DFT results

| compound | symmetry | system | theory | remark | result |
|---|---|---|---|---|---|
| Hf3Te2 | #139 | isolated sheet, layer count 1 | rVV10 | - | E_form -0.44 eV/atom |
| Ta2N | P-31m | - | rev-vdW-DF2 | - | DOS near EF (about ±0.4 eV) 0.375 states/eV per atom |
| Pt4CuGa | #12 | (100) surface, 22.0 Å thin film | PET-MAD-S 1.6 (machine-learned potential) | - | E_surf 1.66 J/m² |
| TiV14W12 | #139 | - | HSE06 | - | DOS near EF (about ±0.4 eV) 0.867 states/eV per atom |
| Sc6PAs5 | C2/m | - | r2SCAN+D3(BJ) | - | mean atomic volume 19.8 A^3/atom |
| Hf2Co3Al | #194 | (10-10) surface, 13.0 Å thin film | SG4 | doubtful: it includes the strain energy of another functional's geometry | E_surf 2.78 J/m² |
| Mg4La2PtCu | Amm2 | - | PET-OMAD-S (machine-learned potential) | - | lowest optical phonon frequency at Γ (imaginary shown as negative) 65.81 cm⁻¹ |
| YHg3 | P63/mmc | (0001) surface, 9.7 Å film | HSE06 | doubtful: it includes the strain energy of another functional's geometry | E_surf 0.75 J/m² |